| formula | system | method | remark | result |
|---|---|---|---|---|
| amorphous oxide of Ga and Zn in the atomic ratio 5:1 | O atom (bonded to 3 Ga; 2.70 Å from the defect) at interstitial H (charge -1; as H on metal; nearest metals Zn at 1.7 Å, Ga at 1.7 Å, Zn at 2.5 Å, Ga at 2.9 Å and Ga at 3.1 Å) | DFT (r2SCAN) | such values missed their lab check; a learned potential made the glass; usually not the lowest form at this charge | ¹⁷O NMR quadrupolar coupling parameter C_Q 4.05 MHz; electric-field-gradient (EFG) asymmetry η 0.72 |
| amorphous multicomponent oxide with In, Ga and Zn cations in a mole ratio of 1:4:1 | O atom (bonded to 3 Ga; 2.73 Å from the defect) at an O vacancy (charge 0; the missing O was bonded to 3 Ga; nearest metals Ga at 1.4 Å, Ga at 1.7 Å, Ga at 2.0 Å, Ga at 3.3 Å and Ga at 3.7 Å) | HSE06 on r2SCAN geometries | such values missed their lab check; a learned potential made the glass; includes a lasting rearrangement of the glass | ¹⁷O NMR quadrupolar coupling parameter C_Q 7.17 MHz |